Al6RhIrTa4 [No. 164]
functional: PBEsol
computed energy band gap: 0.00 eV

MnRh5Cu2 [I4/mmm], +1.6% biaxial strain in the (100) plane
functional: HSEsol
computed energy band gap: 0.00 eV

C14H18Br2At2N2 [No. 2], -1.5% uniaxial strain along [100]
functional: B1WC
computed energy band gap: 3.45 eV

Bi2Sr4O [No. 139]
functional: HSE06
computed energy band gap: 1.46 eV